Computed values

With PBEsol, we obtain for zircon ScVO4 (110) (7.2 Å slab) an electron affinity χ of 5.2 eV. With PBEsol, we obtain for orthorhombic Co2CuAgAl4 (space group C222) a formation energy of -0.3 eV/atom.